DFT results

compound; theory; shortest bond from adsorbate C to surface Rh [Å]; longest C-C bond length within the adsorbate [Å]
C6H6* on Rh(211); rev-vdW-DF2; 2.16; 1.46